DFT results

Zr (P63/mmc), Ti migration by the vacancy mechanism, on Zr's site, paired with a vacancy of Zr / optB86b-vdW on r2SCAN geometries (remark: not checked against measurements) / activation energy for migration within the (001) plane 0.82 eV / upper bound on the migration barrier for three-dimensional diffusion 0.91 eV / energy of the highest solute–vacancy exchange transition state above the lowest-energy solute–vacancy pair 0.82 eV / solute–vacancy binding energy (positive = attractive) 0.01 eV
OH-terminated α-cristobalite SiO$_{2}$(101) with 4.9 single Si-OH groups per nm², band of the rock of CH3 bonded to Si (the highest in wavenumber of 4 such; one mode per cell) at the reacting site after the step O-H* + SiMe3Cl → O-SiMe2Cl* + CH4, 1.6 nm² supercell / DFT-PBEsol (remark: not checked against measurements; the product may have lower forms; rough, from few k-points) / infrared band strength per cell, summed over the two in-plane axes 41 km/mol